First-principles data

MnIrCoSn (space group F4̄3m), +2% strain applied along the [110] axis by MVS => net magnetic moment μ 1.28 μB per atom
Pt₂VNiGe₂ (space group P4̄m2) by v2-sregTM => net magnetic moment μ 0.36 μB per atom
HfZrVS₆ (space group P312) by vdW-DF-C09 => net magnetic moment μ 0.11 μB per atom
Ba5Mn5O13 (space group P4/m), on the lattice of Sr5Mn5O13 by DFT (PBEsol) => net magnetic moment μ 0.83 μB per atom